First-principles data

1. VTa3N4O4 (Cm): HSE03 computed band gap 2.17 eV
2. GeSiO4 (C2), -1.2% uniaxial strain along [100]: DFT (PBE) computed band gap 3.98 eV